First-principles data

HfCl4 adsorbed on disordered RuO$_2$ adlayer on Ru(0001) with surface OH coverage of 3.8 per nm² (model of native RuOx on Ru) (slab cell with a surface area of 1.57 nm²) was studied in r2SCAN+rVV10 (remark: includes a change of the surface's moments; one patch of a glass that a learned potential made), where its shortest distance from the molecule's Hf to the surface's O equals 2.04 Å, its shortest distance from the molecule's Cl to the surface's Ru equals 2.39 Å, its elongation of the molecule's most stretched Hf-Cl bond on adsorption equals 14 % and its net Bader charge of the adsorbed molecule equals 0.15 e.

HfI4 adsorbed on beta-Si$_3$N$_4$ (0001) with 6.0 OH and 6.0 NH groups per nm² (slab cell with a surface area of 1.50 nm²) was studied in r2SCAN+rVV10 (remark: includes a surface proton's move; the slab has a lower form), where its shortest distance from the molecule's Hf to the surface's O equals 1.93 Å, its elongation of the molecule's most stretched Hf-I bond on adsorption equals 7 % and its net Bader charge of the adsorbed molecule equals -0.08 e.

Within r2SCAN+rVV10, HfCl4 adsorbed on a full inhibitor layer of tris(dimethylamino)(methyl)silane (bound by SiMe(NMe2)3 + H* → SiC5H15N2* + C2H7N; 1.4 per nm²) on OH-terminated amorphous SiO$_2$ (4.1 OH nm⁻²) (slab cell with a surface area of 1.45 nm²) (remark: one patch of a glass that a learned potential made; the slab has a lower form) is found to have a shortest distance from the molecule's Hf to the surface's O of 2.35 Å, a height of the precursor's Hf above the undisturbed layer's top heavy atom of -1.6 Å and a net Bader charge of the adsorbed molecule of -0.02 e.

Within r2SCAN+rVV10, HfCl4 adsorbed on a full inhibitor layer of (dimethylamino)trimethylsilane (bound by SiMe3(NMe2) + H* → SiC3H9* + C2H7N; 2.7 per nm²) on amorphous MoO3 with 4.1 OH per nm² (a model of molybdenum's native oxide) (1.46 nm² cell) (remark: one patch of a glass that a learned potential made) is found to have a shortest distance from the molecule's Hf to the surface's O of 2.11 Å, a height of the precursor's Hf above the undisturbed layer's top heavy atom of 0.3 Å and a net Bader charge of the adsorbed molecule of -0.07 e.

Trichloro(cyclopentadienyl)hafnium adsorbed on OH-terminated amorphous HfO$_2$ (6.7 OH nm⁻²) (slab cell with a surface area of 1.19 nm²) was studied in r2SCAN+rVV10 (remark: one patch of a glass that a learned potential made), where its shortest distance from the molecule's Hf to the surface's O equals 2.17 Å, its shortest distance from the molecule's Cl to the surface's Hf equals 2.77 Å, its shortest distance from the molecule's Cl to the surface's H equals 2.26 Å, its elongation of the molecule's most stretched Hf-Cl bond on adsorption equals 9 % and its net Bader charge of the adsorbed molecule equals -0.10 e.

Trichloro(cyclopentadienyl)hafnium adsorbed on amorphous Al2O3 with 7.2 OH per nm² (1.11 nm² cell) was studied in r2SCAN+rVV10 (remark: includes a surface proton's move; one patch of a glass that a learned potential made; the slab has a lower form), where its shortest distance from the molecule's Hf to the surface's O equals 2.18 Å, its shortest distance from the molecule's Cl to the surface's H equals 2.47 Å, its elongation of the molecule's most stretched Hf-Cl bond on adsorption equals 5 % and its net Bader charge of the adsorbed molecule equals -0.07 e.

Within r2SCAN+rVV10, HfCl4 adsorbed on amorphous InGaZnO4 with 6.9 OH per nm² (1.16 nm² cell) (remark: includes a rearrangement of the surface; one patch of a glass that a learned potential made; the adsorbed molecule has a nearly broken bond; the slab has a lower form) is found to have a shortest distance from the molecule's Hf to the surface's O of 1.91 Å, a shortest distance from the molecule's Cl to the surface's Ga of 2.29 Å, a shortest distance from the molecule's Cl to the surface's Zn of 2.53 Å, an elongation of the molecule's most stretched Hf-Cl bond on adsorption of 23 % and a net Bader charge of the adsorbed molecule of -0.15 e.

Within r2SCAN+rVV10, tetrakis(dimethylamido)hafnium adsorbed on a full inhibitor layer of (dimethylamino)trimethylsilane (bound by SiMe3(NMe2) + H* → SiC3H9* + C2H7N; 3.0 per nm²), less one molecule per cell, on hydroxylated monoclinic ZrO2(-111), with 4.5 bridging OH per nm² (1.33 nm² cell) is found to have a shortest distance from the molecule's Hf to the surface's O of 2.37 Å, a height of the precursor's Hf above the undisturbed layer's top heavy atom of -0.1 Å and a net Bader charge of the adsorbed molecule of 0.02 e.

HfCl4 adsorbed on a full inhibitor layer of aniline (bound by aniline + OH* → C6H6N* + H2O; 3.9 per nm²), less one molecule per cell, on OH-terminated amorphous Ta$_2$O$_5$ (4.7 OH nm⁻²) (slab cell with a surface area of 1.27 nm²) was studied in r2SCAN+rVV10 (remark: one patch of a glass that a learned potential made; the slab has a lower form), where its shortest distance from the molecule's Hf to the surface's O equals 2.27 Å, its height of the precursor's Hf above the undisturbed layer's top heavy atom equals -0.7 Å and its net Bader charge of the adsorbed molecule equals -0.11 e.

HfCl4 adsorbed on a-WO$_3$ surface (4.1 OH nm⁻²) representing the native oxide of tungsten (slab cell with a surface area of 1.46 nm²) was studied in r2SCAN+rVV10 (remark: one patch of a glass that a learned potential made), where its shortest distance from the molecule's Hf to the surface's O equals 2.19 Å, its shortest distance from the molecule's Cl to the surface's H equals 1.98 Å, its elongation of the molecule's most stretched Hf-Cl bond on adsorption equals 7 % and its net Bader charge of the adsorbed molecule equals 0.00 e.

Within r2SCAN+rVV10, HfCl4 adsorbed on a full inhibitor layer of bis(dimethylamino)dimethylsilane (bound by SiMe2(NMe2)2 + H* → SiC4H12N* + C2H7N; 1.4 per nm²) on Cu$_2$O(100) with bridging OH at an areal density of 5.6/nm², standing in for copper's native oxide (slab cell with a surface area of 1.43 nm²) is found to have a shortest distance from the molecule's Hf to the surface's O of 2.29 Å, a height of the precursor's Hf above the undisturbed layer's top heavy atom of -1.3 Å and a net Bader charge of the adsorbed molecule of -0.12 e.